Crystal, System, Functional, Remark, Result
rhombohedral GeTe, Pt_Ge defect, r2SCAN+rVV10, this charge state isn't settled, "closest platinum–tellurium distance, charge state 0 2.72 Å; off-centre displacement of the Pt atom at charge 0 0.20 Å; closest platinum–germanium distance, charge state -2 2.59 Å; off-centre displacement of the Pt atom at charge -2 2.11 Å"
CdTe, Pt_Cd defect, DD-RSH-CAM, -, "closest platinum–tellurium distance, charge state +1 2.63 Å; off-centre displacement of the Pt atom at charge +1 0.06 Å; closest platinum–tellurium distance, charge state -1 2.65 Å; off-centre displacement of the Pt atom at charge -1 0.05 Å; closest platinum–tellurium distance, charge state -2 2.61 Å; off-centre displacement of the Pt atom at charge -2 0.08 Å"